With RPBE//rev-vdW-DF2, we obtain for Co(N,N'-dimethylacetamidinato)* + O* → Co* + CH3NC(CH3)(O)NCH3* on the (0001) surface of Co (Me-amd: N,N'-dimethylacetamidinate) (remark: this method puts whole depositions too far uphill) a reaction energy for separately adsorbed reactants and products of 1.48 eV.